Simulation summary

triclinic NbN2F4 (space group P-1, #2) was studied in r2SCAN+D3(BJ), where its average volume per atom equals 16.6 Å3/atom.
Within rVV10, rock-salt vanadium carbide (space group Fm-3m, #225) (+2.25% shear strain between [110] and [001]) is found to have a D(E) averaged from about 0.2 eV below to about 0.2 eV above EF of 0.594 states/eV per atom, a mean magnitude of the group velocity on the Fermi surface of 4.469 10⁵ m/s, a strain energy of 2.613 meV per atom and a σ_shear of 4.107 GPa.
Within GGA-PBEsol, HfAu2Zn (space group P4/mmm) is found to have a bulk modulus B0 of 147 GPa.
Within HSE, cubic PdCuAl2 (space group Fm-3m, #225) (remark: doubtful: it includes the strain energy of another functional's geometry) is found to have a formation enthalpy of -0.65 eV per atom.